DFT results

tetragonal LiY(BH₄)₄ (lithium yttrium borohydride) (space group P-42m), hole carriers; r²SCAN+SOC; Seebeck coefficient at 300 K (doping 1e+18 per cm³): 664 μV/K; Seebeck coefficient at 300 K (doping 1e+19 per cm³): 466 μV/K; Seebeck coefficient at 300 K (doping 1e+20 per cm³): 275 μV/K; Seebeck coefficient at 300 K (doping 1e+21 per cm³): 113 μV/K
tetragonal Ag₂MgGeSe₄ (space group I-4); r²SCAN+rVV10; percent change of axes for 1 percent of volume (a): 0.30; percent change of axes for 1 percent of volume (c): 0.40
CsGdS2 (space group P63/mmc); r²SCAN+rVV10; vibrational free energy (50 K): 27 meV/atom; vibrational free energy (100 K): 22 meV/atom; vibrational free energy (200 K): -1 meV/atom; vibrational free energy (298 K): -35 meV/atom; vibrational free energy (600 K): -182 meV/atom; vibrational free energy (1000 K): -437 meV/atom
hexagonal LuScO₃ (lutetium scandate) (space group P6₃/mmc), free carriers (electrons); r²SCAN+SOC; Seebeck coefficient at 300 K (doping 1e+18 per cm³): -629 μV/K; Seebeck coefficient at 300 K (doping 1e+19 per cm³): -430 μV/K; Seebeck coefficient at 300 K (doping 1e+20 per cm³): -233 μV/K; Seebeck coefficient at 300 K (doping 1e+21 per cm³): -58 μV/K
RhBi2 (space group P-1); HSE06+SOC; undoped conductivity over relaxation time (best conducting, 300 K): 77 ×10¹⁸ per Ω m s; undoped conductivity over relaxation time (best conducting, 600 K): 79 ×10¹⁸ per Ω m s; undoped conductivity over relaxation time (best conducting, 900 K): 82 ×10¹⁸ per Ω m s; undoped conductivity over relaxation time (second, 300 K): 29 ×10¹⁸ per Ω m s; undoped conductivity over relaxation time (second, 600 K): 34 ×10¹⁸ per Ω m s; undoped conductivity over relaxation time (second, 900 K): 39 ×10¹⁸ per Ω m s
La2BiO5 (space group C2); r²SCAN (remark: without LO-TO splitting); top optical phonon: 588 cm-1
trigonal Th₂N₂Se (space group P-3m1); r²SCAN; rms displacement along one axis at 298 K (Th): 0.060 Å; rms displacement along one axis at 298 K (N): 0.077 Å; rms displacement along one axis at 298 K (Se): 0.079 Å
ZnInGaTe2Se2 (space group P1); r²SCAN+rVV10; isochoric specific heat at 298 K: 0.252 J/(g K)
alpha-NaMnO2 (space group C2/m); r²SCAN+U and HSE06; strongest infrared line: 479 cm-1; strongest infrared line's intensity: 1290 km/mol; total infrared intensity: 2244 km/mol; highest polar longitudinal frequency: 729 cm-1
tetragonal Al₂SnTe (space group I-42d); r²SCAN+rVV10 and r²SCAN; strongest infrared line: 279 cm-1; strongest infrared line's intensity: 297 km/mol; total infrared intensity: 929 km/mol; highest polar longitudinal frequency: 351 cm-1
TlSbP2Se6 (space group P21); r²SCAN+rVV10 and r²SCAN (remark: signs depend on the cell's orientation); piezoelectric stress coefficient (e14): 0.12 C/m²; piezoelectric stress coefficient (e16): -0.18 C/m²; piezoelectric stress coefficient (e21): -0.24 C/m²; piezoelectric stress coefficient (e22): -0.40 C/m²; piezoelectric stress coefficient (e23): -0.17 C/m²; piezoelectric stress coefficient (e25): 0.06 C/m²
orthorhombic Ba₂CaWN₄ (space group Fddd), free carriers (electrons); HSE06+SOC; Seebeck coefficient at 900 K (doping 1e+18 per cm³): -720 μV/K; Seebeck coefficient at 900 K (doping 1e+19 per cm³): -522 μV/K; Seebeck coefficient at 900 K (doping 1e+20 per cm³): -325 μV/K; Seebeck coefficient at 900 K (doping 1e+21 per cm³): -135 μV/K
La2YScO6 (space group P21/c), electrons; r²SCAN+SOC; Seebeck coefficient at 600 K (doping 1e+18 per cm³): -681 μV/K; Seebeck coefficient at 600 K (doping 1e+19 per cm³): -484 μV/K; Seebeck coefficient at 600 K (doping 1e+20 per cm³): -289 μV/K; Seebeck coefficient at 600 K (doping 1e+21 per cm³): -122 μV/K
orthorhombic K₂LiInAs₂ (space group Cmce), at a temperature of 300 K; r²SCAN+rVV10; median speed (heat carriers along the worst direction): 1.5 km/s; median lifetime (heat carriers along the worst direction): 18 ps
monoclinic Pb₆S₅ (space group C2/m), free carriers (electrons); HSE06+SOC; Seebeck coefficient at 900 K (doping 1e+18 per cm³): -9 μV/K; Seebeck coefficient at 900 K (doping 1e+19 per cm³): -10 μV/K; Seebeck coefficient at 900 K (doping 1e+20 per cm³): -23 μV/K; Seebeck coefficient at 900 K (doping 1e+21 per cm³): -64 μV/K
tetragonal BeCdSi₂P₄ (space group I-4), at a temperature of 600 K; r²SCAN; frequency below which heat is carried in 100 nm grains (50%): 90 cm-1; frequency below which heat is carried in 100 nm grains (90%): 239 cm-1
monoclinic Ba₇In₂Se₆F₈ (space group C2/m); HSE06; electronic permittivity: 4.25; refractive index: 2.06; birefringence: 0.126; reflectance below the gap: 0.120; electronic polarisability: 69.3 Å³ per formula unit
hcp Mg (space group P63/mmc); r²SCAN; resistivity at 300 K (a): 4.4 μΩ cm; resistivity at 300 K (c): 3.7 μΩ cm; vs expt.: resistivity = 4.55 μΩ cm (hcp, single crystal, in the basal plane, 293 K), resistivity = 3.94 μΩ cm (single crystal, along c, 300 K)
Zn2GeS4 (space group I-42m), at 600 K; r²SCAN; median free path (heat carriers): 71 nm; median speed (heat carriers): 2.7 km/s; median lifetime (heat carriers): 22 ps
Bi2CuPtO6 (space group P21/c), at 300 K; r²SCAN; frequency below which heat is carried in 100 nm grains (50%): 53 cm-1; frequency below which heat is carried in 100 nm grains (90%): 164 cm-1
cubic MnGaCr₄S₈ (space group F-43m); r²SCAN; rms displacement along one axis at 298 K (Mn): 0.089 Å; rms displacement along one axis at 298 K (Ga): 0.084 Å; rms displacement along one axis at 298 K (Cr): 0.078 Å; rms displacement along one axis at 298 K (S): 0.082 Å
InGeF7 (space group P21); r²SCAN (remark: signs depend on the cell's orientation); piezoelectric stress coefficient (e34): 0.03 C/m²; piezoelectric stress coefficient (e36): 0.24 C/m²
monoclinic P₂Te₃O₁₁ (space group P2₁/c); r²SCAN; electronic permittivity: 3.74; ionic permittivity: 11.3; refractive index: 1.93; birefringence: 0.114; reflectance below the gap: 0.101; electronic polarisability: 25.7 Å³ per formula unit
BaLaAgS3 (space group Pnma); r²SCAN+rVV10; vibrational free energy (50 K): 28 meV/atom; vibrational free energy (100 K): 23 meV/atom; vibrational free energy (200 K): 1 meV/atom; vibrational free energy (298 K): -32 meV/atom; vibrational free energy (600 K): -177 meV/atom; vibrational free energy (1000 K): -428 meV/atom